Simulation summary

- Hf3Au2CuAl3(10-10) (P-62m), thickness t = 17.5 Å: optPBE-vdW density of states within about 0.2 eV of the Fermi level 0.545 states/eV per atom